Simulation summary

We ran r²SCAN+rVV10 on one Kr atom in low-k organosilicate glass (SiCOH) with a 1:1 CH3:Si ratio (Si22C22O33H66 supercell) (energetically preferred site in one glass model, centered 2.41 Å from the nearest atom of the unperturbed network, closest approach Kr–H at 2.82 Å, guest at rest) (remark: the glass is a bond-switching model) and found that its net charge on the Kr atom by Bader partitioning is 0.01 e, its maximum host-atom displacement is 0.73 Å and its strain energy E_strain of the host glass is 0.06 eV.